First-principles data

crystal  functional  remark  reaction free energy with each gas at 1 bar (200 °C) [eV]  reaction free energy with each gas at 1 bar (300 °C) [eV]
reaction 1/2 [RhCl(CO)2]2(g) + 1/4 Si2H6(g) → Rh(s) + 1/2 SiCl2(g) + 2 CO(g) + 3/4 H2(g)  optB88-vdW//rev-vdW-DF2  this method missed its lab check, putting depositions too far uphill  -0.26  -0.60